ZrV3Co2 (Fmm2) | r²SCAN-L (remark: doubtful: it includes the strain energy of another functional's geometry) | energy of mixing from V2Co and Zr2Co in the I4/mcm structure: 77.42 meV/atom